Calculated properties

Task: estimate the r²SCAN+rVV10 result for an antipolar Pbca ZrO₂ (100) slab in vacuum (5 cation layers) (indexed on a 10.1 × 5.3 × 5.1 Å cell, bare) (remark: not checked against measurements; it may have no barrier to the lower form; only metastable; the k-mesh can miss a band edge).
Answer: E_vac − E_VBM at the surface with the higher E_vac 7.39 eV, ionization energy of the surface with the lower vacuum level 7.32 eV, electron affinity χ on the side with the higher vacuum level 3.60 eV, electron affinity (EA) on the lower-vacuum-level side 3.53 eV and calculated band gap (counting any surface states) 3.79 eV

Q: What does HSE06 on r²SCAN+rVV10 geometries give for an M-phase (P21/c) Hf₀.₅Zr₀.₅O₂ (1̄11) film with 3 layers of metal ions and vacuum on both sides (Hf and Zr in alternate planes, bare) (remark: not checked against measurements; the k-mesh can miss a band edge)?
A: The E_vac − E_VBM averaged over both surfaces is 7.54 eV, the electron affinity averaged over both surfaces is 2.28 eV and the calculated band gap (counting any surface states) is 5.26 eV.